Calculated properties

Formula, Space group, Case, experimental value, Method, Remark, WF [eV]
orthorhombic ReCoP, "Pnma, orthorhombic", "(010) facet, 3.8 Å slab", -, DFT-PBE, -, 5.08
cubic MnCo, "Pm-3m, cubic", "(110) facet, 9.9 Å slab", -, optB86b-vdW, -, 4.94
CoPd, -, "(11-20)-oriented film, approximately 8 Å thick, with Pt on the outermost Pd sites", -, DFT-PBE, -, 5.00
fcc Fe, -, "(110) facet, 7.4 Å slab", "Fe (γ, Fm-3m): work function 4.68 eV (photoelectric)", DFT-PBE, -, 3.88
tetragonal Cr2Tl, "I4/mmm, tetragonal", "(100) facet, 4.5 Å slab", -, DFT-r2SCAN, doubtful, 4.28
monoclinic AuIn4, "C2/m, monoclinic", "(100) facet, 9.1 Å slab", -, AM05, -, 3.89
hexagonal TiO, "P-62m, hexagonal", "(10-10) facet, 11.4 Å slab", TiO (phase not stated): work function 4.7 eV (photoemission spectroscopy), DFT-r2SCAN, -, 3.87
tetragonal Ni2MnGa, "I4/mmm, tetragonal", "(100) facet, 5.6 Å slab", -, DFT-r2SCAN, -, 4.38